Crystal & Symmetry & Theory & Result \\
\hline
Ge2 Hf1 Ni1 & P4/nmm & r²SCAN & Hf 5d partial density of states at the Fermi level per eV per Hf atom 0.64; Ni 3d partial density of states at the Fermi level per eV per Ni atom 0.85; Ge 4s partial density of states at the Fermi level per eV per Ge atom 0.028; Ge 4p partial density of states at the Fermi level per eV per Ge atom 0.24 \\
Ag1 Sn1 Zn1 Zr1 & Pmmm & r²SCAN & formation enthalpy -0.28 eV per atom \\
C1 F5 Mn1 O3 Sr2 & P2$_{1}$/c & r²SCAN+U & occupation n_2p per F atom 5.7; band center ε_2p − E$_{VBM}$ of occupied F states -3.88 eV \\
Ba1 Co1 O4 Sr1 & P2$_{1}$/m & r²SCAN+U & m$_{e}$* (DOS) 23 m0; conduction band effective density of states N$_{c}$ at 300 K 2.8e+21 cm^-3; energy of the next same-spin conduction band above the lowest conduction band 0.00 eV; hole effective mass 31 m0; hole density-of-states effective mass 20 m0; effective valence band density of states (300 K) 2.2e+21 cm^-3 \\